Within DFT-r2SCAN, an O atom (bonded to 3 In and 1 Ga; 3.00 Å from the defect) at an O vacancy holding one H (charge -1; as H on metal; the missing O was bonded to 1 In, 2 Ga and 1 Zn; nearest metals Ga at 1.6 Å, Ga at 1.6 Å, Zn at 2.1 Å, In at 2.1 Å and In at 3.7 Å) in amorphous In-Ga-Zn oxide (In:Ga:Zn = 2:1:1) (remark: such values missed their lab check; a learned potential made the glass; it may ionize in a larger cell; metals trap two of the electrons, and in HSE06 such forms are almost never as stable as charge +1) is found to have a quadrupole coupling C_Q of ¹⁷O of -1.46 MHz and a field-gradient asymmetry η of 0.65.

An O atom (bonded to 1 In and 3 Zn at 1.93 to 2.14 Å) in amorphous oxide of In and Zn in the atomic ratio 2:1 (non-defective cell, melt-quench realization 8) was studied in HSE06 on r2SCAN geometries (remark: such values missed their lab check; a learned potential made the glass), where its quadrupole coupling C_Q of ¹⁷O equals 2.29 MHz.